DFT results

We ran HSE06 on the (110) face of tetragonal Mg₂Sc₃Cu [P4/mmm, tetragonal] (slab thickness = 9.2 Å) (remark: doubtful: it includes the strain energy of another functional's geometry) and found that its surface energy σ is 1.2 J m⁻².

We ran PET-MAD-S 1.6 (machine-learned potential) on the (010) surface of SrYAgSTe2 [Cmcm] (7.1 Å film) and found that its surface energy σ is 0.6 J m⁻².

We ran r²SCAN on the (100) face of orthorhombic AgInBi [Immm, orthorhombic] (slab thickness = 8.3 Å) and found that its surface energy σ is 0.6 J m⁻².

We ran PBEsol on the (100) face of orthorhombic WAlO₄ [Cmmm, orthorhombic] (slab thickness = 12.7 Å) and found that its surface energy σ is 2.2 J m⁻².

When the (110) face of monoclinic Fe₅Pt₄Pd [P2/m, monoclinic] (slab thickness = 9.2 Å) is calculated with r²SCAN, the surface energy σ is 2.2 J m⁻².

When the (100) face of orthorhombic indium antimony telluride [Immm, orthorhombic] (slab thickness = 8.6 Å) is calculated with MACE-MPA-0 (machine-learned potential), the surface energy σ is 0.2 J m⁻².

When the (010) surface of Sr2N2Cl [C2/c] (8.1 Å film) is calculated with vdW-DF3-opt2 (remark: doubtful: it includes the strain energy of another functional's geometry), the surface energy σ is 0.8 J m⁻².

We ran r²SCAN+SOC on the (11-20) surface of Sr2LaRh [R3m] (4.1 Å film) (remark: doubtful: the cells may differ in a second way, such as a distortion that only some of them made, so their differences needn't come from the stated change) and found that its surface energy σ is 0.4 J m⁻².

When the (100) face of tetragonal SrRhSn [P4/nmm, tetragonal] (slab thickness = 6.7 Å) is calculated with r²SCAN+SOC (remark: doubtful: it includes the strain energy of another functional's geometry), the surface energy σ is 0.7 J m⁻².

When the (110) face of tetragonal Mg₄Sc₅Rh [P4/mmm, tetragonal] (slab thickness = 9.2 Å) is calculated with PBEsol, the surface energy σ is 1.2 J m⁻².

We ran PBEsol on the (010) face of orthorhombic ScSbTe₃ [Pnma, orthorhombic] (slab thickness = 6.3 Å) and found that its surface energy σ is 0.6 J m⁻².

We ran LDA on the (010) face of orthorhombic ScTi₂N₂ [Immm, orthorhombic] (slab thickness = 8.2 Å) (remark: doubtful: it includes the strain energy of another functional's geometry) and found that its surface energy σ is 2.1 J m⁻².

When the (010) face of monoclinic NbVC [C2/m, monoclinic] (slab thickness = 4.5 Å) is calculated with HISS (remark: doubtful: it includes the strain energy of another functional's geometry), the surface energy σ is 3.2 J m⁻².

When the (100) face of tetragonal PbClI [P4/nmm, tetragonal] (slab thickness = 7.1 Å) is calculated with r²SCAN, the surface energy σ is 0.2 J m⁻².

We ran PBEsol+U on the (10-10) face of 2H delafossite copper aluminum dioxide (slab thickness = 9.9 Å) (remark: doubtful: it includes the strain energy of another functional's geometry) and found that its surface energy σ is 1.3 J m⁻².

When the (101) face of tetragonal RhCu₄Al₅ [P4/m, tetragonal] (slab thickness = 10.9 Å) is calculated with PBEsol, the surface energy σ is 1.7 J m⁻².